| compound | case | functional | remark | Gibbs free energy of the transition state (Si–O formation, Si–Br cleavage) relative to the separated reactants at 25 °C [kJ/mol] |
|---|---|---|---|---|
| aqueous Si-Br bond hydrolysis in the halogen-etched Si model cluster Si(SiH3)3-Br | no further explicit waters, etchant at 1 mol/L, direct path with no adduct | LC-ωPBE-D3(BJ)/SMD//B3LYP-D4 | this method missed its lab check; no saddle was found, so a constrained structure stands in for it | 112.7 |